Crystal & Symmetry & Case & Theory & Remark & Result \\
\hline
CIN & Pmmn & - & SevenNet-l3i5+D3(BJ) (machine-learned potential) & doubtful: it relaxed to a cell whose proportions differ from the given one's by over 8% & lowest optical phonon at the zone centre (negative if imaginary) 33.89 cm⁻¹ \\
Sc4RuNi2Zn & R-3m & - & r²SCAN+rVV10 & - & volume 16.3 Å³ per atom \\
AuPd$_2$Sr$_4$ & R$\bar{3}$m & ordering with R$\bar{3}$m symmetry, 100% of pairs unlike & PET-OMat-S (machine-learned potential) & - & volume 31.1 Å³ per atom \\
AuNi$_6$Rh & P4/mmm & - & optPBE-vdW & - & net moment 0.54 μB per atom \\